Calculations on antipolar Pbca-Hf0.5Zr0.5O2 with 6.25% of the host cations replaced by calcium and 12.5% by tantalum (no applied stress, one SQS realization with cell contents Hf13Zr13Ta4Ca2O64) with r²SCAN+rVV10 yield a cell volume divided by the number of cation sites of 33.24 Å3.
Calculations on the reaction Al-O + HCl → Al-Cl + H-O of one molecule with one Al-O bond in amorphous-phase Al2SiO5 (search over bonds of this kind, lowest result) with PBE0-D3(BJ) on r²SCAN+rVV10 geometries (remark: barely checked against measurements; a learned potential made the glass; probably about 0.2 eV too low, to judge by coupled cluster on molecules; the search is unsure in glasses with a metal; the molecule may have easier ways to react) yield a transition-state energy relative to the gas-phase molecule and pristine glass of -0.27 eV.
Calculations on gaseous MnBr3 (name: manganese tribromide) with r²SCAN-D4//ωB97X-D3(BJ) (remark: not checked against measurements; this method's vertical and adiabatic electronic energies are in an impossible order, so at least one is poor) yield a vertical IE of 9.75 eV and an IP_ad (cation rearranges during geometry optimization) of 9.96 eV.
Calculations on one K atom on free-standing monolayer 1H-MoS2 with O in place of both S atoms of one column with rev-vdW-DF2 on r²SCAN+rVV10 geometries (remark: the same calculation in r2SCAN+rVV10 missed its lab check) yield a binding energy at the most stable site, relative to the free atom (positive = bound) of 2.05 eV, a ΔETS for atom permeation, referenced to the gas-phase atom of 7.21 eV, a ΔE at the most stable site, relative to an adatom on the defect-free sheet of -0.44 eV and a transition-state energy for passing through the sheet, relative to an adatom on the pristine sheet of 8.82 eV.
With r2SCAN meta-GGA, we obtain for Cu3Sn [Pmmn, No. 59] (D0a with b < c < a, relaxed shear, slip plane (001), shear direction [010]) a relative volume change at 1.4% shear strain of 0.0 %, a relative volume change at 3.5% shear strain of 0.1 %, a relative volume change at 7% shear strain of 0.2 %, a relative volume change at 10.5% shear strain of 0.6 %, a relative volume change at 12.2% shear strain of 0.8 % and a relative volume change at 12.8% shear strain of 0.8 %.
Calculations on a complex of Li substituting for Al and O substituting for N (Li_Al–O_N) in wurtzite AlN [P63mc, No. 186] (charge -1, atom: Li with 3 N at 1.98 to 2.01 Å and 1 O at 2.18 Å, part of the defect) with PBEsol ΔSCF on r²SCAN geometries (remark: such values missed their lab check, which had only other elements) yield a Li 1s XPS chemical shift vs. Li on the Al site (q = -2) of 1.06 eV.
With PBEsol on HSE06 geometries, we obtain for Ir substituting for Si (Ir_Si) in 4H-SiC (4H crystal, hexagonal (h) silicon lattice site, Q = 0, electron spin 1/2, roughly Cs defect geometry) a spin population summed over all C atoms of 0.43 electrons, a spin population summed over all Ir atoms of 0.32 electrons and a spin population summed over all Si atoms of 0.25 electrons.
With r2SCAN meta-GGA, we obtain for a Ga atom (neighbours O at 1.80, 1.81, 1.83 and 1.84 Å; nearest metal Zn at 2.99 Å) in In-Ga-Zn oxide (amorphous, 1:1:4 metal atomic ratio) (no defects, quench #5) (remark: not checked against measurements; a learned potential made the glass) a Ga 1s binding energy shift without final-state effects, relative to the Ga average in the defect-free film of -0.32 eV.
Calculations on a single Bi atom adsorbed on monolayer 1T-ZrS2 with r²SCAN+rVV10 (remark: may depend on the cell and k-mesh) yield a shortest interatomic distance to S at the top of the lowest hopping barrier of 2.53 Å, a vertical distance above the clean surface's outermost atom at the saddle of the minimum-barrier hop of 2.17 Å, a Bader charge at the transition state of the lowest-barrier hop of 0.57 e and a magnitude of the adatom's Hirshfeld spin moment at the transition state of the lowest-barrier hop of 1.43 μ_B.
With RPBE//r²SCAN+rVV10, we obtain for the ligand transfer F* + SiCl3(CH3) → Cl* + SiFCl2(CH3), which hands Cl to a top Zn atom (originally bonded to 5 F) on ZnF2(110) (1.65 nm² cell) (remark: not checked against measurements) an adsorption energy before reaction (negative if bound) of 0.22 eV, an overall reaction energy, separated reactants to separated products of -0.53 eV, a ΔE_rxn (separated reactants → adsorbed products, before desorption) of 0.19 eV and an energy to desorb the gaseous product of -0.72 eV.
With r²SCAN+rVV10, we obtain for the reaction PH3(g) + CH3* → PH2* + CH4(g) (exchange with a surface group; the molecule's H atom bonds to the surface group's C atom, and the rest of the molecule stays on the surface) at a surface In atom on otherwise adsorbate-free InSb(110) surface (adjacent Sb-H group, surface supercell of 1.80 nm²) a d(H–C) at the TS (bond formed) of 1.45 Å, a d(P–H) at the TS (bond cleaved) of 1.75 Å, a d(In–C) at the TS (bond cleaved) of 2.40 Å and a lower limit of the transition-state imaginary frequency of 1260 cm⁻¹.
Calculations on antimony incorporated at one Al lattice site 5.7 Å beneath the NiAl(100) surface (Al-terminated) with rev-vdW-DF2 (remark: this method missed its lab check on pure metals; the clean slab may be magnetic) yield an E_subst for Sb replacing Al, with μ(Sb) = E(SbH3, gas) − (3/2)E(H2, gas) and μ(Al) = E(solid Al) per atom of 0.73 eV.
With r²SCAN+rVV10//rev-vdW-DF2, we obtain for SiH3CH3* dissociation to CH3* and SiH3* on the Si-terminated CoSi2(111) surface at a precoverage of 5.4 Co nm⁻² (1.12 nm² surface supercell) (remark: the same calculation in rev-vdW-DF2 missed its lab check on clean surfaces' barriers; may include the slab's own magnetism; only an estimate, as no saddle converged; it binds differently on the clean surface) a difference in gas-referenced transition-state energy between the covered and clean surfaces (covered − clean) of -2.57 eV.
With transition-state theory with Eckart tunneling on ωB97M-V//ωB97X-D3(BJ), we obtain for the gas-phase ligand exchange Al(CH3CH(CH3)O)(CH3)2 + SiCl(CH3)3 → Al(CH3)2Cl + Si(CH3)3(OCH(CH3)2) (remark: not checked against measurements; overstated, as the saddle lies below the reactants) a log10 of the fraction of collisions leading to reaction at 100 °C (high-pressure limit) of -5.9, a log10 of the fraction of collisions leading to reaction at 200 °C (high-pressure limit) of -6.3, a log10 of the fraction of collisions leading to reaction at 300 °C (high-pressure limit) of -6.4 and a log10 of the fraction of collisions leading to reaction at 400 °C (high-pressure limit) of -6.6.
With DFT (PBEsol), we obtain for a complex of S substituting for O and a missing O atom (S_O–v_O) in alpha-Al2O3 (at the global minimum of its migration energy profile) (remark: a rival form or path lies close; not checked against measurements) a relaxation volume in charge state 0 of 12.2 Å3.
Calculations on the reaction Si-H* + B(OEt)3 → Si-B(OEt)2* + EtOH (ligand exchange on a hydrogen-ended surface) on Si(100)-2×1 slab with the dangling bond of every dimer atom saturated by one H (1.18 nm² surface cell) with HSE06-D3(BJ)//r²SCAN+rVV10 with a ωB97M-V cluster correction (remark: not checked against measurements) yield a barrier height ΔE‡ referenced to the adsorbed reactant state of 2.05 eV, an ETS relative to the separated reactants of 1.45 eV, a back-reaction barrier from the surface-bound products of 0.73 eV and an overall energy barrier including desorption (largest rise from any state to a subsequent one) of 2.05 eV.
With DD-PBE0 on HSE06 geometries, we obtain for a complex of Mg substituting for Ga and Mn substituting for Ga (Mg_Ga–Mn_Ga) in alpha-GaN (charge +1, spin 1, about Cs symmetry, nucleus: Ga with 4 N at 1.93 to 2.02 Å, 3.2 Å from the atom with the most spin, mean of 2 alike) (remark: the isotropic part lacks core polarization) a ⁶⁹Ga isotropic hyperfine coupling of 25.1 MHz and an axial hyperfine coupling constant b of ⁶⁹Ga (with A∥ = a + 2b) of 2.24 MHz.
Calculations on one Ne atom on free-standing monolayer 1H-MoS2 with a vacancy of one Mo and three of its S neighbours (cut from the upper face) (at the transition state for passing through) with rev-vdW-DF2 on r²SCAN+rVV10 geometries (remark: the defect has reconstructed, with an atom moved to another site) yield a m_opp,max within the PAW sphere of 0.19 μ_B and a maximum atomic magnetic moment, absolute value integrated over the PAW sphere of 0.20 μ_B.
With r²SCAN+rVV10, we obtain for m-phase ZrO2 (P21/c) containing calcium at 6.25% and tantalum at 12.5% of all cations (no applied stress, one SQS realization with cell contents Zr26Ta4Ca2O64) (remark: not checked against measurements) a tr(ε∞)/3 of 4.90.
With DFT (PBEsol), we obtain for the band of the symmetric Mo-O stretch of O bonded to Mo (one mode per cell) at the reacting site after the step Ge-H* + MoO2Cl2 → Ge-MoO2Cl* + HCl on H-passivated Ge(111) surface with one H bonded to each top-layer Ge (1.2 nm² supercell) (remark: the product may have lower forms) a band position (harmonic approximation) of 992 cm⁻¹.
With r²SCAN molecular dynamics, we obtain for the recoil ejection of SiHO2 from the surface of Si0.5Ge0.5(100)-(2×1) with one H per dimer atom plus 6.5 additional O per nm² (kick along the outward normal to the group SiHO2 as a whole with ligands that it shared with its neighbours, which has 1 Si-O, 1 O-Ge and 1 O-Si bonds to the surface and whose Si lies 1.21 Å below the highest atom, 1.22 nm² cell at 0 K, one trajectory after a recoil of 16.16 eV) a normal kinetic energy of SiHO2 at 7.74 fs of 12.81 eV, a normal kinetic energy of SiHO2 at 16.42 fs of 8.69 eV, a normal kinetic energy of SiHO2 at 26.92 fs of 6.02 eV, a normal kinetic energy of SiHO2 at 38.92 fs of 4.62 eV, a normal kinetic energy of SiHO2 at 52.79 fs of 3.66 eV and a normal kinetic energy of SiHO2 at 68.34 fs of 2.91 eV.
Calculations on an O atom (bonded to 2 In and 2 Ga; 2.89 Å from the defect) at interstitial H (charge -1; as H on metal; nearest metals In at 1.8 Å, In at 2.2 Å, In at 2.8 Å, Ga at 3.6 Å and In at 3.6 Å) in In-Ga-Zn oxide (amorphous, 3:1:1 metal atomic ratio) with r2SCAN meta-GGA (remark: not checked against measurements; a learned potential made the glass; the structure isn't a minimum in HSE06; usually not the lowest form at this charge; includes a lasting rearrangement of the glass; without the cell's charged background, about 0.2 eV higher per unit of positive charge; with the core hole its sign may differ) yield an O 1s binding energy shift without final-state effects, relative to the O average in the defect-free film of 0.16 eV and an initial-state ΔBE(O 1s) vs. the same atom without the defect of -0.18 eV.
With r2SCAN meta-GGA, we obtain for Cu diffusion along the (11-22)[1-100] symmetric tilt grain boundary in hcp Ru (remark: this method missed its lab check) a ΔE_seg (reference: most stable solute site in bulk Ru, negative = segregation favored) of -0.25 eV.
With PBE0-D3(BJ)//ωB97X-D3(BJ), we obtain for the gas-phase ion-pair formation e⁻ + Fe(OAc)3 → Fe(OAc)2⁺ + OAc⁻ + e⁻ (remark: not checked against measurements) a minimum energy thermochemically required for the reaction at 0 K of 7.73 eV.